{"compound": "WSb2", "space_group": "Pa-3", "method": "WC", "remark": "doubtful: it includes the strain energy of another functional's geometry", "energy per atom referenced to the Pnnm structure [meV per atom]": 441.3}
{"compound": "CuBSeS", "space_group": "P-4", "method": "WC", "effective mass of electrons [m_0]": 0.48}
{"compound": "ordered In2SSe1.5Te0.5", "space_group": "Pm", "method": "PET-MAD-S 1.6+D3(BJ) (machine-learned potential)", "E_f [eV atom⁻¹]": -0.7}
{"compound": "2H-NbS2", "space_group": "P63/mmc", "system": "+1% uniaxial strain along [11-20]", "method": "r2SCAN+D3(BJ)", "density of states N(E) averaged over approximately E_F ± 0.2 eV [states/eV per atom]": 0.894, "strain energy [meV per atom]": 0.886, "uniaxial stress σ (positive in tension) [GPa]": 1.571}
{"compound": "titanium(IV) selenide", "space_group": "P63mc", "system": "-1.6% (0001) biaxial strain", "method": "r2SCAN+D3(BJ)", "density of states N(E) averaged over approximately E_F ± 0.2 eV [states/eV per atom]": 0.272, "strain energy [meV per atom]": 5.938, "mean in-plane stress (negative in compression) [GPa]": -2.354}
{"compound": "UGeS", "space_group": "I4/mmm", "method": "HSE06", "remark": "doubtful; without LO-TO splitting", "highest phonon wavenumber at q = 0 (without LO–TO splitting) [cm⁻¹]": 271}
{"compound": "V5Ru3", "space_group": "P4/mmm", "method": "rev-vdW-DF2", "density of states N(E) averaged over approximately E_F ± 0.2 eV [states/eV per atom]": 1.098}
{"compound": "InAl3N3Sb", "space_group": "Cm", "method": "LDA", "density of states N(E) averaged over approximately E_F ± 0.2 eV [states/eV per atom]": 0.227}
{"compound": "Ni2CoAl5", "space_group": "Imm2", "method": "HSE06", "average volume per atom [Å³/atom]": 13}
{"compound": "SrCaIrPtSn4", "space_group": "Amm2", "system": "+1% (001) biaxial strain", "method": "HSE06", "density of states N(E) averaged over approximately E_F ± 0.2 eV [states/eV per atom]": 0.311, "strain energy [meV per atom]": 2.830, "mean in-plane stress (negative in compression) [GPa]": 1.837}
{"compound": "Ru3CoAl4", "space_group": "I4/mmm", "method": "HSEsol", "calculated band gap E_g [eV]": 0.0}
{"compound": "ZrNbPd2Si4", "space_group": "Pm", "method": "WC", "density of states N(E) averaged over approximately E_F ± 0.2 eV [states/eV per atom]": 0.380}
{"compound": "ZrCoNi2Al4", "space_group": "P4/mmm", "system": "using the TiCoNi2Al4 cell parameters", "method": "LAK", "density of states N(E) averaged over approximately E_F ± 0.2 eV [states/eV per atom]": 0.416}
{"compound": "AuCoS2", "space_group": "R-3m", "method": "GGA-PBEsol", "a [Å]": 3.314, "lattice parameter c [Å]": 20.51, "ρ_calc [g/cm^3]": 8.173, "average nearest-neighbor distance [Å]": 2.236}
{"compound": "PtNiAl2", "space_group": "Fm-3m", "method": "SevenNet-0 (machine-learned potential)", "average volume per atom [Å³/atom]": 13}
{"compound": "Pb4MnSe2Te3", "space_group": "I4mm", "system": "+1.2% biaxial strain in the (001) plane", "method": "r2SCAN+rVV10", "remark": "not the ground state", "maximum local spin moment [μ_B]": 4.588, "strain energy [meV per atom]": 3.294, "mean in-plane stress (negative in compression) [GPa]": 1.403}